ZnCd2MgS2O2 in Amm2, no. 38 / r2SCAN+rVV10 / B_0: 80 GPa
ScZrGa2 in Pmmm / PBEsol / electronic density of states near the Fermi level (within about 0.2 eV): 0.796 states/eV per atom / average Fermi velocity: 3.426 10⁵ m/s